When the product complex of the gas-phase protolysis Ru(C2H5)Cp(CO)2 + N2H4 → Ru(NH2NH)(C2H5)(CO)2 + CpH (spin singlet) is calculated with ωB97X-D3(BJ), the d(H–C) for the bond formed by the reaction is 1.10 angstrom and the H-C Mayer bond order (bond formed by the reaction) is 0.90.
We ran ωB97X-D3(BJ) on the transition state of the gas-phase reaction Al(CH3)3 + Si(OH)(NH2)3 → Al(OSi(NH2)3)(CH3)2 + CH4 (singlet path; second reactant: a molecular model of a silanol on nitride; surface modeled: silicon nitride) and found that its r_H–C (forming bond) is 1.52 angstrom and its forming-bond H-C Mayer BO is 0.37.
When the reactant complex of the gas-phase reaction Ru(C2H5)Cp(CO)2 + HOSiH2OSiH2OH → Ru(OSiH2OSiH2OH)Cp(CO)2 + C2H6 (singlet; second reactant: a molecular model of a pair of neighbouring silanols; surface modeled: silica) is calculated with ωB97X-D3(BJ), the d(H–C) for the bond formed by the reaction is 2.68 angstrom and the H-C Mayer bond order (bond formed by the reaction) is 0.00.
We ran ωB97X-D3(BJ) on the gas-phase reaction HfCpCl3 + Si(NH2)4 → Hf(NHSi(NH2)3)Cl3 + CpH (second reactant: a molecular model of an amino group; surface modeled: silicon nitride) and found that its distance between the newly bonded H and C atoms in the second product is 1.11 angstrom and its MBO(H–C) for the new bond in the second product is 0.92.
When the reactant complex of the gas-phase protolysis Ir(EtCp)(chd) + HCl → Ir(chd)Cl + EtCpH (singlet; EtCpH: 1-ethylcyclopentadiene, chd: 1,3-cyclohexadiene) is calculated with ωB97X-D3(BJ), the d(H–C) for the bond formed by the reaction is 2.65 angstrom and the H-C Mayer bond order (bond formed by the reaction) is 0.00.
We ran ωB97X-D3(BJ) on the product complex (PC) for Pt(CH$_{2}$CHCH$_{2}$)$_{2}$ + HCOOH → Pt(CH$_{2}$CHCH$_{2}$)(HCOO) + CH$_{3}$CHCH$_{2}$ (protolysis, gas phase) (spin singlet) and found that its d(H–C) for the bond formed by the reaction is 1.10 angstrom and its H-C Mayer bond order (bond formed by the reaction) is 0.96.